With r²SCAN, we obtain for Hf_Sc in Sc2MnPd9 in P4/mmm (1/4 substitution) a density of states within about 0.4 eV of the Fermi level of 0.677 states/eV per atom, a spin polarisation near the Fermi level of -1.80 %, a net spin moment of the cell of 9.504 μB and a largest spin moment on one atom of 4.247 μB. Calculations on Ga_Zn in Sc3ZnAl2 in P4/mmm (1/4 substitution) with r²SCAN yield a density of states within about 0.4 eV of the Fermi level of 0.499 states/eV per atom. Calculations on an atomically thin sheet of BiSbSeTe2 in R-3m (3L) with MS0 (remark: doubtful) yield an ionization energy of 4.97 eV. With HSE06, we obtain for NbSb13Te21 in R3 a largest spin moment on one atom of 1.464 μB. With PET-OMat-S (machine-learned potential), we obtain for SrAl2S4 in I422 a formation energy of -1.45 eV/atom. Calculations on La2Cd3Ga2 in C2/m with HSE06 yield a volume of 24.9 Å³/atom. With GGA-PBEsol, we obtain for the (001) surface of Y2Al in Pnma (14.1 Å film) a density of states within about 0.2 eV of the Fermi level of 1.071 states/eV per atom. With r²SCAN, we obtain for neutral Vac_Ag (site 1 of 3) in Ag6Zn6Sn in C2/m (supercell of 26 atoms) a mean outward shift of the defect site's first shell of neighbours of -0.042 Å and a largest shift of a host atom of 0.158 Å. With GGA-PBEsol, we obtain for neutral Ge_P in a sheet of GeP (supercell of 48 atoms) (remark: doubtful: a missing or small moment may come from starting with too little spin, or none) a work function of 5.56 eV. With GGA-PBEsol, we obtain for neutral Vac_Mo (site 1 of 4) in TaMo15 in Pm-3m (tantalum-rich, 32 atoms/cell) a formation energy of 3.44 eV. Calculations on the FeCu8(100) surface in I4/mmm (7.6-Å-thick slab) with r2SCAN+rVV10 (remark: not the ground state) yield a work function of 4.58 eV. With GFN1-xTB (tight binding), we obtain for Sn2Si5C in I-4 a bulk modulus of 100 GPa.